Calculated properties

LDA predicts that Ti₂CN in #164 has a density of states N(E) averaged over approximately EF ± 0.2 eV of 0.437 states/eV per atom and a ⟨vF⟩ of 3.662 10⁵ m/s. GGA-PBEsol gives MgCu3 in R-3m a density of states N(E) averaged over approximately EF ± 0.2 eV of 0.297 states/eV per atom and a ⟨vF⟩ of 9.895 10⁵ m/s. GGA-PBEsol gives NiCoGeSi in #11 a density of states N(E) averaged over approximately EF ± 0.2 eV of 0.367 states/eV per atom. WC gives fcc platinum a density of states N(E) averaged over approximately EF ± 0.2 eV of 1.882 states/eV per atom and a ⟨vF⟩ of 4.087 10⁵ m/s. GGA-PBEsol predicts that Pb₂SnSiCGe₃(010) in #38 (12.4 Å thick film) has a density of states N(E) averaged over approximately EF ± 0.2 eV of 0.374 states/eV per atom. WC predicts that the (001) surface of IrRh2Al3 in C2/m (19.0 Å film) has a density of states N(E) averaged over approximately EF ± 0.2 eV of 0.260 states/eV per atom. GGA-PBEsol gives MoW₆(110) in #12 (4.3 Å thick film) a density of states N(E) averaged over approximately EF ± 0.2 eV of 0.963 states/eV per atom. BLYP gives Ti₂ZrN₂O(110) in #107 (10.9 Å thick film) a density of states N(E) averaged over approximately EF ± 0.2 eV of 0.453 states/eV per atom.